At the DFT-LDA level, Ba<sub>2</sub>NiIr (Amm2) shows a G of 14 GPa and an elastic modulus of 38 GPa. At the r²SCAN level, the BaCu<sub>9</sub>Sn<sub>4</sub>(001) surface (I4/mcm) shows a r2SCAN-calculated energy of nondissociative adsorption of H<sub>2</sub> of -0.06 eV. At the r2SCAN+rVV10 level, Ag<sub>2</sub>CdGeSe<sub>2</sub>S<sub>2</sub> (C2) shows a net magnetization of 0.00 μB per atom. At the r²SCAN level, Na<sub>2</sub>MgSi<sub>2</sub>O<sub>6</sub> (Fdd2) shows a mass per unit volume of 2.60 g cm⁻³, an energy relative to competing phases of 9 meV per atom and an E<sub>coh</sub> per atom of 5.53 eV per atom. According to the study of adsorption in HSE06+D4 (starting from r2SCAN's structures), the fcc thorium(111) surface has a hydrogen adsorption energy E<sub>ads</sub> at the HSE06-D4 level of -0.92 eV, a sulfur adsorption energy E<sub>ads</sub> at the HSE06-D4 level of -3.28 eV and an E<sub>ads</sub>(H) − E<sub>ads</sub>(S) (HSE06+D4) of 2.36 eV. According to r2SCAN+rVV10, the RuAsTe(100) surface (P2<sub>1</sub>/c) has a surface formation energy of 1.11 J/m². According to HSE, MgB<sub>2</sub>C<sub>2</sub> (Pnnm) has a calculated smallest valence-to-conduction band separation at the same k-point of 2.59 eV, a mass per unit volume of 2.53 g cm⁻³ and an energy relative to competing phases of 7 meV per atom. At the r²SCAN level, the (110) surface of fresnoite (Ba<sub>2</sub>TiSi<sub>2</sub>O<sub>8</sub>) (remark: a learned potential puts a cut that couldn't be used 0.13 J/m² lower) shows an IE (semilocal DFT) of 6.62 eV and an electron affinity χ from a semilocal functional of 2.23 eV. According to r²SCAN, the (31-1) surface of Y2Zr2N3 (C2/m) (remark: on (31−1), next to Y and Zr) has a r2SCAN energy of H<sub>2</sub> fragments coadsorbed on neighboring sites of -0.96 eV. At the r²SCAN level, KNa2GdBr6 (R3) shows a ΔH<sub>f</sub> of -1.97 eV per atom. According to r2SCAN+rVV10, AgAlSiTe4 (I-4) has a V/N of 30.4 Å^3/atom. At the r²SCAN level, Hf5Ge3 (I4/mcm) shows a mean energy for a set of vacant lattice sites of 1.68 eV. According to the study of a defect (r2SCAN, along one configuration coordinate), Li<sub>Zn</sub> in IGZO (ZnInGaO<sub>4</sub>) (R3m) has a defect electron-phonon coupling strength (Huang-Rhys S) of 16.8 and a room-temperature linewidth of the acceptor emission band of 0.561 eV. According to r²SCAN, ThCo<sub>2</sub>Ni<sub>3</sub> (Cmmm) has a mass per unit volume of 10.47 g cm⁻³, an energy relative to competing phases of 18 meV per atom, an E<sub>coh</sub> per atom of 5.10 eV per atom and a density of states at the Fermi level of 0.80 per eV per atom. According to r²SCAN, SrIr<sub>2</sub>Ge<sub>2</sub> (I4/mmm) has a ΔH<sub>f</sub> of -0.72 eV per atom. At the r2SCAN+D4 level, ZrNbTe<sub>4</sub> (C2/m) shows a ΔH<sub>f</sub> of -0.76 eV per atom. At the the study of adsorption in HSE06 (starting from r2SCAN's structures) level, the Pb<sub>2</sub>PtO<sub>6</sub>(101) surface (Pnnm) shows an energy of adsorption of H<sub>2</sub>O from the Heyd–Scuseria–Ernzerhof (HSE06) functional of -1.17 eV, an energy of adsorption of NH<sub>3</sub> from the Heyd–Scuseria–Ernzerhof (HSE06) functional of -1.48 eV and a HSE06 adsorption energy difference (H<sub>2</sub>O minus NH<sub>3</sub>) of 0.31 eV. According to r²SCAN, VMo2O6 (P42/mnm) has a G of 125 GPa and an elastic modulus of 324 GPa. At the r2SCANh level, LuWO<sub>4</sub> (P2/c) shows a V/N of 11.7 Å^3/atom. At the GW (G0W0 from r2SCAN) level, magnesium orthotellurate (Mg<sub>3</sub>TeO<sub>6</sub>) (R-3) (start: r²SCAN) shows a calculated E<sub>g</sub> of 6.34 eV. According to r2SCAN+rVV10, the Hf<sub>3</sub>AlN(010) surface (Cmcm) has a surface formation energy of 2.47 J/m². At the GGA-PBEsol level, CoNi3Ge4 (Pm) shows a K<sub>0</sub> of 163 GPa. At the r²SCAN level, MgRu2Si (Cmcm) shows a calculated E<sub>g</sub> of 0.00 eV. According to r2SCAN+rVV10, B4 zinc monoxide has a G of 40 GPa and an elastic modulus of 111 GPa. In experiments on it, the shear modulus is 45.5 GPa (single crystal, 298 K) and the Young's modulus is 120 GPa (303 K).